DFT results

Na2ZrCl6 (R-3), sheet, 1 layer; rVV10; formation energy from the elements: -1.99 eV/atom
Te2Ti (P6_3mc, No. 186); PET-OMat-S (machine-learned potential) (remark: doubtful: it includes the strain energy of another functional's geometry); formation energy from the elements: -0.70 eV/atom [lab value: Te2Ti (P-3m1): formation enthalpy = -50.9 kcal/mol]
AlHf2Ni2Sb (I-42d, No. 122); PBEsol; formation energy from the elements: -0.67 eV/atom
AsBa2GaSn (P2_1/m, No. 11); HSE06 (remark: doubtful: it includes the strain energy of another functional's geometry); formation energy from the elements: -0.87 eV/atom
IrCuB (Fdd2); r2SCAN+SOC (remark: doubtful: it includes the strain energy of another functional's geometry); formation energy from the elements: -0.20 eV/atom
Cu5Ga2In (I4/mmm, No. 139); HSE06 (remark: doubtful: it includes the strain energy of another functional's geometry); formation energy from the elements: -0.03 eV/atom
Pd5SnTe2 (I4/mmm, No. 139); HSE06+D3(BJ) (remark: doubtful: it includes the strain energy of another functional's geometry); formation energy from the elements: -0.59 eV/atom
AgZn4 (Immm); PET-OMat-S (machine-learned potential); formation energy from the elements: -0.02 eV/atom
Ag8Cu2Mn (C2/m, No. 12); HSE06 (remark: doubtful: it includes the strain energy of another functional's geometry); formation energy from the elements: 0.05 eV/atom
Sr8Ag (I4/mmm); r2SCAN; formation energy from the elements: 0.04 eV/atom
Hg4N2ICl (P63/mmc); LDA (remark: doubtful: it includes the strain energy of another functional's geometry); formation energy from the elements: 0.05 eV/atom
In3GaSe3S (Pm), sheet, 1 layer; r2SCAN+D4; formation energy from the elements: -0.64 eV/atom
Au6Mg2Pd (C2/m, No. 12); r2SCAN+SOC (remark: doubtful: it includes the strain energy of another functional's geometry); formation energy from the elements: -0.40 eV/atom
I6Mg2V (P-31m, No. 162); r2SCAN+D3(BJ); formation energy from the elements: -1.34 eV/atom
Sc4SrZn5 (P4/mmm, No. 123); PBEsol; formation energy from the elements: -0.31 eV/atom
AlGa2O6Sc (C2/c, No. 15); r2SCAN+rVV10; formation energy from the elements: -2.86 eV/atom
PdRh2Ru (P4/mmm, No. 123); PBEsol; formation energy from the elements: 0.02 eV/atom
AgGaHg2SSe3 (Cm, No. 8); PBEsol; formation energy from the elements: -0.31 eV/atom
F6Li2Pt (P4_2/mnm, No. 136); PBEsol; formation energy from the elements: -2.14 eV/atom
Sc8SeSi4Te3 (R-3m, No. 166); r2SCAN+SOC (remark: doubtful: it includes the strain energy of another functional's geometry); formation energy from the elements: -1.14 eV/atom
Co8BC3 (C2/m); HSE06 (remark: doubtful); formation energy from the elements: 0.34 eV/atom
Sr2Zn2InGa5 (C2); LDA (remark: doubtful: it includes the strain energy of another functional's geometry); formation energy from the elements: -0.41 eV/atom
CuMgSTe (Cc, No. 9); TM (remark: doubtful: it includes the strain energy of another functional's geometry); formation energy from the elements: -0.50 eV/atom
Pd13Ni2 (P-1); MACE-MPA-0 (machine-learned potential); formation energy from the elements: 0.02 eV/atom
Cu7GaSi2 (I4/mmm, No. 139); PBEsol; formation energy from the elements: -0.03 eV/atom
Y2TeS (R3m); r2SCAN+rVV10; formation energy from the elements: -2.01 eV/atom
H3NbSe6Ta2 (Cm, No. 8); mBEEF (remark: doubtful: it includes the strain energy of another functional's geometry); formation energy from the elements: -0.68 eV/atom
YCo2BGe (I4mm); r2SCAN; formation energy from the elements: -0.49 eV/atom
K2Na2ThO4 (C2/m); r2SCAN; formation energy from the elements: -2.32 eV/atom
Ni4W (I4/m, No. 87); r2SCAN; formation energy from the elements: -0.06 eV/atom
MoNbPt2Si6W (Cm, No. 8); r2SCAN+SOC; formation energy from the elements: -0.27 eV/atom
Ca3ZnAl3Sn2 (P-62m); r2SCAN; formation energy from the elements: -0.46 eV/atom